Simulation summary

r²SCAN on HSE06 geometries predicts that La on Hf's site next to Nb on Hf's site in monoclinic HfO2 (P21/c) (charge +1, spin 1/2, about C1 symmetry, nucleus: Hf with 7 O at 2.03 to 2.28 Å, 2.21 Å from the atom with the most spin) (remark: the isotropic part lacks core polarization) has a ¹⁷⁷Hf Fermi contact hyperfine interaction of -0.06 MHz and a dipolar ¹⁷⁷Hf hyperfine coupling constant T (A∥ = a_iso + 2T) of 2.82 MHz.